Calculated properties

GGA-PBEsol predicts that the (0001) surface of Mo3InSe3 (P6_3/m) (6.7 Å thick film) has an average distance from each atom to its closest neighbor of 2.630 Å, a slab thickness d between the centres of the outermost atoms of 4.512 Å and a minimum distance between any two atoms of 2.455 Å.

PBE+D3(BJ) predicts that a sheet of TaWTe4 (Cm) (2 layers) has an average distance from each atom to its closest neighbor of 2.731 Å, a thickness excluding van der Waals radii of 10.56 Å and a mean spacing of neighbouring layers of 6.733 Å.

GGA-PBEsol predicts that the (001) surface of Co2Cu3 (Immm) (12.2 Å thick film) has an average distance from each atom to its closest neighbor of 2.412 Å, a slab thickness d between the centres of the outermost atoms of 10.92 Å and a minimum distance between any two atoms of 2.402 Å.

GGA-PBEsol gives the (110) surface of Fe2PtPd (Pmmm) (8.7 Å film) an average distance from each atom to its closest neighbor of 2.594 Å, a slab thickness d between the centres of the outermost atoms of 6.508 Å and a minimum distance between any two atoms of 2.583 Å.

PBE+D3(BJ) predicts that an isolated sheet of indium(II) sulfide (InS) (P-6m2) (1-layer) has an average distance from each atom to its closest neighbor of 2.531 Å, a thickness excluding van der Waals radii of 5.189 Å and a cell length a of 3.860 Å.

LDA predicts that the (100) surface of Pt2GeSi (Pmn21) (7.2 Å film) has an average distance from each atom to its closest neighbor of 2.390 Å, a slab thickness d between the centres of the outermost atoms of 5.758 Å and a minimum distance between any two atoms of 2.327 Å.

GGA-PBE predicts that the (110) surface of zinc-blende boron monophosphide (F-43m) (11.3 Å thick film) has an average distance from each atom to its closest neighbor of 1.939 Å, a slab thickness d between the centres of the outermost atoms of 9.919 Å and a minimum distance between any two atoms of 1.896 Å.

r²SCAN gives the (010) surface of Cd3SeTe2 (Imm2) (20.2 Å thick film) an average distance from each atom to its closest neighbor of 2.712 Å, a slab thickness d between the centres of the outermost atoms of 18.61 Å and a minimum distance between any two atoms of 2.616 Å.

GGA-PBEsol predicts that the (11-20) surface of CdCrSe2 (R3m) (6.2 Å thick film) has an average distance from each atom to its closest neighbor of 2.475 Å, a slab thickness d between the centres of the outermost atoms of 4.811 Å and a minimum distance between any two atoms of 2.420 Å.

GGA-PBE predicts that the (11-20) surface of InGaAsSb (R3m) (8.8 Å thick film) has an average distance from each atom to its closest neighbor of 2.576 Å, a slab thickness d between the centres of the outermost atoms of 7.210 Å and a minimum distance between any two atoms of 2.455 Å.

GGA-PBE gives the (11-20) surface of NiAs-type PtSb (P6_3/mmc) (6.3 Å thick film) an average distance from each atom to its closest neighbor of 2.688 Å, a slab thickness d between the centres of the outermost atoms of 4.262 Å and a minimum distance between any two atoms of 2.646 Å.

GGA-PBE predicts that the (11-20) surface of AuCuI2 (P3m1) (6.7 Å thick film) has an average distance from each atom to its closest neighbor of 2.607 Å, a slab thickness d between the centres of the outermost atoms of 4.894 Å and a minimum distance between any two atoms of 2.565 Å.

GGA-PBEsol gives the (11-20) surface of Hg2SeTe (R3m) (6.7 Å thick film) an average distance from each atom to its closest neighbor of 2.660 Å, a slab thickness d between the centres of the outermost atoms of 5.019 Å and a minimum distance between any two atoms of 2.597 Å.

GGA-PBEsol predicts that a sheet of In3Sb3Se4S2Te3 has an average distance from each atom to its closest neighbor of 2.762 Å, a thickness excluding van der Waals radii of 6.630 Å, a cell length a of 6.981 Å, a b of 11.98 Å, a mean interatomic distance between selenium and its 3 nearest neighbouring atoms of 2.789 Å and a mean interatomic distance between sulfur and its 3 nearest neighbouring atoms of 2.682 Å.

LDA predicts that the (110) surface of CsCl-type MnRh (8.4 Å thick film) has an average distance from each atom to its closest neighbor of 2.495 Å, a slab thickness d between the centres of the outermost atoms of 6.392 Å and a minimum distance between any two atoms of 2.440 Å.

LDA gives the (001) surface of C11b niobium disilicide (I4/mmm) (16.3 Å thick film) an average distance from each atom to its closest neighbor of 2.575 Å, a slab thickness d between the centres of the outermost atoms of 14.36 Å and a minimum distance between any two atoms of 2.494 Å.

r²SCAN predicts that the (11-20) surface of BaNa2S2 (P-3m1) (13.6 Å thick film) has an average distance from each atom to its closest neighbor of 2.831 Å, a slab thickness d between the centres of the outermost atoms of 11.28 Å and a minimum distance between any two atoms of 2.705 Å.

GGA-PBE predicts that the (100) surface of Ga3Al2As5 (Imm2) (6.1 Å thick film) has an average distance from each atom to its closest neighbor of 2.478 Å, a slab thickness d between the centres of the outermost atoms of 4.561 Å and a minimum distance between any two atoms of 2.454 Å.

r²SCAN gives the (100) surface of nickel monosilicide (NiSi) (Pmmn) (17.7 Å thick film) an average distance from each atom to its closest neighbor of 2.308 Å, a slab thickness d between the centres of the outermost atoms of 16.34 Å and a minimum distance between any two atoms of 2.231 Å.

GGA-PBE predicts that the (001) surface of Hf2TaC3 (I4/mmm) (6.9 Å film) has an average distance from each atom to its closest neighbor of 2.232 Å, a slab thickness d between the centres of the outermost atoms of 4.545 Å and a minimum distance between any two atoms of 2.191 Å.

r2SCAN+rVV10 gives an isolated sheet of Bi4Sb2STe8 (C2/m) (2-layer-thick film) an average distance from each atom to its closest neighbor of 3.022 Å, a thickness excluding van der Waals radii of 17.88 Å and a mean spacing of neighbouring layers of 10.41 Å.

GGA-PBE predicts that the (100) surface of hafnium zirconate (HfZrO4) (Pmmn) (5.4 Å thick film) has an average distance from each atom to its closest neighbor of 2.069 Å, a slab thickness d between the centres of the outermost atoms of 3.931 Å and a minimum distance between any two atoms of 2.043 Å.

GGA-PBEsol gives the (001) surface of HfTa2C3 (Cmcm) (6.7 Å thick film) an average distance from each atom to its closest neighbor of 2.174 Å, a slab thickness d between the centres of the outermost atoms of 4.622 Å and a minimum distance between any two atoms of 2.079 Å.

GGA-PBEsol predicts that the (100) surface of LaNiBP (P4/nmm) (8.1 Å film) has an average distance from each atom to its closest neighbor of 2.144 Å, a slab thickness d between the centres of the outermost atoms of 6.572 Å and a minimum distance between any two atoms of 1.877 Å.

GGA-PBE gives an isolated sheet of Cr3CoS4Br4 an average distance from each atom to its closest neighbor of 2.377 Å, a thickness excluding van der Waals radii of 5.610 Å, a cell length a of 7.003 Å, a b of 9.326 Å, a mean interatomic distance between chromium and its 6 nearest neighbouring atoms of 2.431 Å and a mean interatomic distance between cobalt and its 6 nearest neighbouring atoms of 2.346 Å.

GGA-PBE gives the (001) surface of IrCo2 (C2/c) (10.4 Å thick film) an average distance from each atom to its closest neighbor of 2.525 Å, a slab thickness d between the centres of the outermost atoms of 8.335 Å and a minimum distance between any two atoms of 2.500 Å.

GGA-PBEsol gives the (010) surface of WTiO4 (Cmmm) (6.9 Å thick film) an average distance from each atom to its closest neighbor of 1.923 Å, a slab thickness d between the centres of the outermost atoms of 6.546 Å and a minimum distance between any two atoms of 1.850 Å.

GGA-PBEsol predicts that the (010) surface of calcium magnesium silicide (CaMgSi) (Pnma) (8.8 Å thick film) has an average distance from each atom to its closest neighbor of 2.763 Å, a slab thickness d between the centres of the outermost atoms of 6.742 Å and a minimum distance between any two atoms of 2.619 Å.

GGA-PBEsol predicts that the (010) surface of Ta2NbTe6 (C2/m) (5.4 Å thick film) has an average distance from each atom to its closest neighbor of 2.672 Å, a slab thickness d between the centres of the outermost atoms of 4.241 Å and a minimum distance between any two atoms of 2.558 Å.

GGA-PBE predicts that the (10-10) surface of hcp gold (10.1 Å thick film) has an average distance from each atom to its closest neighbor of 2.849 Å, a slab thickness d between the centres of the outermost atoms of 7.593 Å and a minimum distance between any two atoms of 2.849 Å.

GGA-PBE gives the (100) surface of TiMoCu2 (Pmn2_1) (8.8 Å thick film) an average distance from each atom to its closest neighbor of 2.506 Å, a slab thickness d between the centres of the outermost atoms of 7.413 Å and a minimum distance between any two atoms of 2.424 Å.

GGA-PBE predicts that the (100) surface of InGaAs2 (C2) (14.8 Å thick film) has an average distance from each atom to its closest neighbor of 2.534 Å, a slab thickness d between the centres of the outermost atoms of 13.37 Å and a minimum distance between any two atoms of 2.467 Å.